DFT results

According to r2SCAN with HSE06's shift, amorphous Hf22.6Ta9.2O68.2 (remark: a learned potential made the glass) has a calculated Tauc optical gap of 4.928 eV and a refractive index (633 nm) of 2.113.
At the r2SCAN with HSE06's shift level, amorphous Si15.9Ge11.1Al7.6O65.4 (remark: a learned potential made the glass) shows a calculated Tauc optical gap of 5.474 eV and a refractive index (633 nm) of 1.529.
At the r2SCAN with HSE06's shift level, amorphous B11.6Si9.5Ti7.4Zr6.7O64.7 (remark: a learned potential made the glass) shows a calculated Tauc optical gap of 4.651 eV and a refractive index (633 nm) of 1.789.
At the r2SCAN with HSE06's shift level, amorphous SiAsSe (atomic ratio Si:As:Se = 24:7:69) (remark: a learned potential made the glass; this method failed a lab check: Tauc gap, between like materials) shows a calculated Tauc optical gap of 2.303 eV.
At the r2SCAN with HSE06's shift level, amorphous Si26.1Y8.7O65.2 (remark: a learned potential made the glass) shows a calculated Tauc optical gap of 6.586 eV and a refractive index (633 nm) of 1.611.
According to r2SCAN with HSE06's shift, amorphous Ti21.7Zr9Si2.7O66.7 (remark: a learned potential made the glass) has a calculated Tauc optical gap of 4.045 eV and a refractive index (633 nm) of 2.307.
According to r2SCAN with HSE06's shift, amorphous Hf20Y14.5Ba1.8O63.6 (remark: a learned potential made the glass) has a calculated Tauc optical gap of 5.447 eV and a refractive index (633 nm) of 2.023.
At the r2SCAN with HSE06's shift level, amorphous GeSiSe (atomic ratio Ge:Si:Se = 8:29:63) (remark: a learned potential made the glass; this method failed a lab check: Tauc gap, between like materials) shows a calculated Tauc optical gap of 2.258 eV.
According to r2SCAN with HSE06's shift, amorphous Si26.3Al8.9Y5.3O31N28.6 (remark: a learned potential made the glass) has a calculated Tauc optical gap of 4.806 eV and a refractive index (633 nm) of 1.866.
According to r2SCAN with HSE06's shift, amorphous Ta19.1Y6.6Si5.6O68.8 (remark: a learned potential made the glass) has a calculated Tauc optical gap of 4.974 eV and a refractive index (633 nm) of 1.920.
According to r2SCAN with HSE06's shift, amorphous Al22B10.6P5.3O62.1 (remark: a learned potential made the glass) has a calculated Tauc optical gap of 6.534 eV and a refractive index (633 nm) of 1.553.
At the r2SCAN with HSE06's shift level, amorphous SbSe (atomic ratio Sb:Se = 49:51) (remark: a learned potential made the glass; this method failed a lab check: Tauc gap, between like materials) shows a calculated Tauc optical gap of 0.923 eV.
According to r2SCAN with HSE06's shift, amorphous La16.5Al14.2Hf7.7O61.5 (remark: a learned potential made the glass) has a calculated Tauc optical gap of 5.593 eV and a refractive index (633 nm) of 1.928.
At the r2SCAN with HSE06's shift level, amorphous Si20.6P8.2Y3.9O67.4 (remark: a learned potential made the glass) shows a calculated Tauc optical gap of 7.037 eV and a refractive index (633 nm) of 1.538.
According to r2SCAN with HSE06's shift, amorphous AsSbTe (atomic ratio As:Sb:Te = 16:31:53) (remark: a learned potential made the glass; this method failed a lab check: Tauc gap, between like materials) has a calculated Tauc optical gap of 0.574 eV.
At the r2SCAN with HSE06's shift level, amorphous Si21.5B16.2O52.3N10 (remark: a learned potential made the glass) shows a calculated Tauc optical gap of 6.074 eV and a refractive index (633 nm) of 1.544.
According to r2SCAN with HSE06's shift, amorphous Si81Zr19 oxynitride with 64% N (remark: a learned potential made the glass) has a calculated Tauc optical gap of 3.663 eV and a refractive index (633 nm) of 2.002.
According to r2SCAN with HSE06's shift, amorphous Al67Ge15Ca13B5 oxide (remark: a learned potential made the glass) has a calculated Tauc optical gap of 5.011 eV and a refractive index (633 nm) of 1.681.
According to r2SCAN with HSE06's shift, amorphous GeSbTeSe (atomic ratio Ge:Sb:Te:Se = 22:18:45:15) (remark: a learned potential made the glass; this method failed a lab check: Tauc gap, between like materials) has a calculated Tauc optical gap of 0.728 eV.
At the r2SCAN with HSE06's shift level, amorphous La25.1Al10.6Zr3.5O60.7 (remark: a learned potential made the glass) shows a calculated Tauc optical gap of 5.373 eV and a refractive index (633 nm) of 1.986.
According to r2SCAN with HSE06's shift, amorphous GeSiTeSe (atomic ratio Ge:Si:Te:Se = 40:12:28:20) (remark: a learned potential made the glass; this method failed a lab check: Tauc gap, between like materials) has a calculated Tauc optical gap of 0.786 eV.
At the r2SCAN with HSE06's shift level, amorphous Si18.8B17.4O63.8 (remark: a learned potential made the glass) shows a calculated Tauc optical gap of 8.289 eV and a refractive index (633 nm) of 1.464.
At the r2SCAN with HSE06's shift level, amorphous Si25.8P6.5O67.7 (remark: a learned potential made the glass) shows a calculated Tauc optical gap of 7.838 eV and a refractive index (633 nm) of 1.473.
At the r2SCAN with HSE06's shift level, amorphous Si21.3Zr6.7Ge5.3O66.7 (remark: a learned potential made the glass) shows a calculated Tauc optical gap of 5.991 eV and a refractive index (633 nm) of 1.622.